Computed values

crystal; functional; remark; result
one Br atom on suspended graphene with a hexagonal hexavacancy whose 6 edge carbons are substituted with N; RPBE-D3(0) on r2SCAN+rVV10 geometries; barely checked against measurements; energy of the deepest site relative to adsorption on the pristine sheet 0.32 eV
one In atom on free-standing graphene with a single C vacancy, at 6% biaxial tension; RPBE on r2SCAN+rVV10 geometries; the same calculation in r2SCAN+rVV10 missed its lab check; "energy of the lowest-energy site referenced to the adatom on the pristine sheet -1.91 eV; transition-state energy for passing through the sheet, relative to an adatom on the pristine sheet -1.23 eV"
one Ga atom on free-standing monolayer 1T-HfS2 with two S vacancies, one in each face and as close as they can be; r2SCAN+rVV10; this method missed its lab check; energy of the lowest-energy site referenced to the adatom on the pristine sheet -0.19 eV